{"formula": "bare Mo(110) slab", "case": "surface Mo atom (bonded to 10 Mo, and to Si of the adsorbate; level with the adsorbate-free surface's top heavy atom) beside reacted SiMe3Cl (split into C3H9Si (on Mo) and Cl (on Mo)), coverage 0.89 per nm²", "xc": "r²SCAN on r²SCAN+rVV10 geometries", "remark": "other products may be lower", "Bader effective charge of molybdenum in the ground state [e]": 0.05, "net Bader charge of the core-ionized molybdenum atom, core-hole charge included [e]": -0.41}
{"formula": "β-Si3N4", "case": "complex of B on the Si site and H in an interstitial position, charge 0, C1 symmetry, local vibrational mode: the highest of 4, mainly a stretch of N-H", "xc": "r2SCAN meta-GGA", "remark": "the neighbours' giving way would lower it by roughly 2%", "anharmonic fundamental wavenumber without mode coupling [cm^-1]": 3366, "anharmonic wavenumber of the first overtone [cm^-1]": 6579, "anharmonic fundamental frequency with H replaced by D [cm^-1]": 2482, "ν(H)/ν(D) (anharmonic)": 1.356, "relative anharmonic shift from the harmonic wavenumber [%]": -4.3}
{"formula": "Si(001)-(2×1) with all other surface sites capped by H", "case": "reaction Cl* + H* → HCl(g) (recombinative desorption) at the two atoms of one dimer (Si-Cl and Sn-H), 2.36 nm² cell", "xc": "transition-state theory on RPBE//r²SCAN+rVV10", "remark": "r2SCAN+rVV10 missed its lab check on barriers; the products lie above the transition state", "log10(k/s⁻¹) at 400 °C": 0.0, "log10(k/s⁻¹) at 600 °C": 3.0, "log10(k/s⁻¹) at 800 °C": 4.9, "log10(k/s⁻¹) at 1000 °C": 6.2}
{"formula": "the reactant complex of the gas-phase abstraction Rh(acac)3 + OH → Rh(CH3C(O)CHC(CH2)O)(acac)2 + H2O", "case": "doublet; acac: acetylacetonate", "xc": "ωB97X-D3(BJ)", "C-H bond length (bond that breaks during the reaction) [Å]": 1.10, "C-H MBO (bond broken on reaction)": 0.94, "O–H separation for the bond created by the reaction [Å]": 3.00, "bond order (Mayer) of the O–H bond formed on going from reactants to products": 0.00}
{"formula": "EtSH adsorbed on bare Si0.5Ge0.5(100), with buckled dimers (p(2×2))", "case": "coverage 0.82 per nm², intact", "xc": "ωB97M-V//r²SCAN+rVV10", "remark": "the same calculation in r2SCAN+rVV10 missed its lab check; one random arrangement of the alloy", "E_slab+ads − E_slab − E_ads,free [eV]": -1.41}
{"formula": "hydrogenated amorphous silicon carbide (SiC:H) with 42% H (modelled as Si40C44H60)", "case": "reaction Si-CH3 + H2O → Si-OH + CH4 of one molecule with one Si-CH3 bond, at one 1.85 Å bond picked for a low transition state, with the attacked Si bonded to 4 C, and the leaving C to 3 H and 1 Si at angles of 105°, 111° and 116° to the bond", "xc": "rev-vdW-DF2 on r²SCAN+rVV10 geometries", "remark": "not checked against measurements; the glass is a bond-switching model", "relative energy ΔE of the reactant complex (free gas + empty glass = 0) [eV]": -0.43}
{"formula": "amorphous InGaZnO4", "case": "O atom (bonded to 2 In, 1 Ga and 1 Zn; 3.44 Å from the defect) at interstitial H (charge +1; as a hydroxyl; nearest metals Ga at 2.3 Å, Zn at 2.6 Å, In at 2.8 Å, In at 2.9 Å and In at 3.0 Å)", "xc": "r2SCAN meta-GGA", "remark": "not checked against measurements; a learned potential made the glass; includes a lasting rearrangement of the glass; without the cell's charged background, about 0.2 eV higher per unit of positive charge; with the core hole its sign may differ", "initial-state oxygen 1s core-electron binding energy minus its mean value in the film without defects [eV]": -0.47, "defect-induced initial-state shift in the O 1s binding energy of the same atom [eV]": -0.11}
{"formula": "O_3≡Si• defect near the SiO2/Si(001) interface (model 2)", "case": "2.6 Å into the amorphous SiO2 from interface 1, total charge 0, reaction: Si• + HF → Si-F + H", "xc": "r²SCAN + transition-state theory with a kT/h prefactor", "remark": "one path at one site in one model; the released atom ends up bonded, not free; the reactants have a lower arrangement; not checked against measurements", "log10(k_forward [s⁻¹]), ZPE included, at 125 °C": 9.9, "log10(k_forward [s⁻¹]), ZPE included, at 400 °C": 11.4}